trigonal Si35C33O2 (P3), large pair separation | r²SCAN (remark: doubtful: the reference from which the result counts may be unsound) | defect pairing energy (negative when pairing is favourable): 0.867 eV
La3IrNi2Zn3, thin film exposing the (10-10) face, ≈12-Å-thick layer, indices in the ordered crystal's lattice basis | r²SCAN | DOS near EF (about ±0.2 eV): 0.697 states/eV per atom
C15 TiCo2, Ga atom occupying a Ti lattice site (Ga_Ti), substituted fraction x = 1/8 | r²SCAN | substitution energy E_sub: 0.6 eV
cubic V2Al3 (P4_132), (001) facet, 11.6 Å thick | HSE06 | calculated bandgap energy: 0.0 eV
Mg2NbIn (P4/mmm), Cd substituting for In, 1 in 8 | r²SCAN+SOC | DOS near EF (about ±0.4 eV): 0.377 states/eV per atom
K2MgH3F (Immm), (100) surface, 9.9 Å film | HISS (remark: doubtful: it includes the strain energy of another functional's geometry) | specific surface energy: 0.4 J m⁻²
tetragonal Ga2AsBi (I-42d) | HSE06 | enthalpy of formation: -0.2 eV/atom
tetragonal Cs2AgBiCl6 (I4/m), (100) facet, 15.1 Å thick | r²SCAN | CBM depth below vacuum: 3.8 eV